First-principles data

Formula; System; Functional; Remark; Result
clean W(110) surface; "reaction AlMe3 → C3H8Al* + H* (by C-H scission; AlMe3 = trimethylaluminium) at a full inhibitor layer of butanethiol (bound by BuSH → C4H9* + S* + ½ H2; 2.7 per nm²), 1.48 nm² periodic slab, gas held at 10 Pa"; transition-state theory on optB88-vdW//r²SCAN+rVV10; "not checked against measurements; its electronic state is in doubt; the inhibitors move aside, over an unknown barrier; with estimated vibrations"; log10 of the reverse rate constant in s⁻¹ (250 °C) -2.9
OH-terminated amorphous HfO2 (6.7 OH nm⁻²); "reaction O-H* + Ru(tmm)(CO)3 → O-Ru(CO)3(tmm·H)* (Ru(tmm)(CO)3 = tricarbonyl(trimethylenemethane)ruthenium) at a full inhibitor layer of butylphosphonic acid (bound by BuPO3H2 + OH* → PC4H10O3* + H2O; 3.3 per nm²), less one molecule per cell,, 1.19 nm² periodic slab, gas held at 10 Pa"; transition-state theory on optB88-vdW//r²SCAN+rVV10; "not checked against measurements; a product has no bond to the surface, and might desorb; from a constrained structure, not a true saddle; one patch of a glass that a learned potential made; the true top may be higher; with estimated vibrations"; log10 of the reverse rate constant in s⁻¹ (250 °C) 5.1
clean Ru(0001) surface; "reaction [C2H3O2]* + MoCl5 → Cl* + [C2H3O2]MoCl4* at a full inhibitor layer of acetic acid (bound by AcOH → C2H3O2* + ½ H2; 7.6 per nm²), less one molecule per cell,, 1.57 nm² periodic slab, gas held at 10 Pa"; transition-state theory on r²SCAN+rVV10; "not checked against measurements; from a constrained structure, not a true saddle; the top may be a constrained point on the way into the layer; with estimated vibrations"; log10 of the reverse rate constant in s⁻¹ (400 °C) 3.9
methylated amorphous SiO2 (a model of SiOCH), with 2.8 Si-CH3 and 1.4 OH per nm², carrying the product of O-H* + Ru(C6H6)(chd) → O-Ru(C6H6)(chd·H)*; reaction Ru(C6H6)(chd·H)* + H2 → Ru(chd·H)(H2)* + C6H6 (with further changes of bonds), 1.45 nm² periodic slab, gas held at 10 Pa; transition-state theory on rev-vdW-DF2//r²SCAN+rVV10; "not checked against measurements; a lower path may exist; one patch of a glass that a learned potential made; other bonds change too; the slab may have a lower form"; log10 of the reverse rate constant in s⁻¹ (250 °C) 8.3
clean Mo(110) surface; "reaction Hf(NMe2)4 → C8H23HfN4* + H* (by C-H scission; Hf(NMe2)4 = tetrakis(dimethylamido)hafnium) at a full inhibitor layer of pyridine (bound by pyridine → C5H4N* + ½ H2; 4.6 per nm²), 1.54 nm² periodic slab, gas held at 10 Pa"; transition-state theory on r²SCAN+rVV10; "not checked against measurements; a product has no bond to the surface, and might desorb; with estimated vibrations"; log10 of the reverse rate constant in s⁻¹ (250 °C) 0.2
TiN(111) ending in a complete oxygen layer at the would-be nitrogen sites, with every third O atom bonded to H; reaction O-H* + RuO4 → O* and (RuO4·H)*, 0.93 nm² periodic slab, gas held at 10 Pa; transition-state theory on rev-vdW-DF2//r²SCAN+rVV10; this method missed its lab check on sticking probabilities; "log10 of the reverse rate constant in s⁻¹ (250 °C) 4.5; log10 of the reaction probability per collision (250 °C) 0.0"
amorphous Si3N4, surface groups: 4.3 NH2/nm² + 4.3 NH/nm²; reaction N-H* + Ru(tmm)(CO)3 → N-Ru(CO)3(tmm·H)* (Ru(tmm)(CO)3 = tricarbonyl(trimethylenemethane)ruthenium), 1.16 nm² periodic slab, gas held at 10 Pa; transition-state theory on optB88-vdW//r²SCAN+rVV10; "r2SCAN+rVV10 missed its lab check on sticking probabilities; its edge-sharing tetrahedra may be unusually reactive; one patch of a glass that a learned potential made; the reference surface relaxed to a lower form; the saddle may be that of another motion; the slab has a lower form; with estimated vibrations"; log10 of the reverse rate constant in s⁻¹ (250 °C) 6.4
clean Cu(111) surface; "reaction HfCp(NMe2)3 → C11H22HfN3* + H* (by C-H scission; HfCp(NMe2)3 = (cyclopentadienyl)tris(dimethylamido)hafnium) at a full inhibitor layer of benzotriazole (bound by benzotriazole → C6H4N3* + ½ H2; 4.7 per nm²), less one molecule per cell,, 1.48 nm² periodic slab, gas held at 10 Pa"; transition-state theory on optB88-vdW//r²SCAN+rVV10; "not checked against measurements; a product has no bond to the surface, and might desorb; the inhibitors move aside, over an unknown barrier; with estimated vibrations"; log10 of the reverse rate constant in s⁻¹ (250 °C) -3.8